Calculated properties

We ran r2SCAN on Fe2TiSi (Fm-3m) (elements: Fe and Ti) and found that its minimum Fe/Ti site-exchange energy is 3.19 eV.